DFT results

DFT-PBE run on magnesium oxide (MgO) (space group I4/mmm), F_O, -1.2% biaxial strain in the (001) plane, 1/16 doping finished: ΔE_sub = 2.84 eV
optB86b-vdW run on A15 Nb3Ge (space group Pm-3n), Bi substituting for Ge, 1 in 8 (remark: doubtful: it includes the strain energy of another functional's geometry) finished: ΔE_sub = 1.26 eV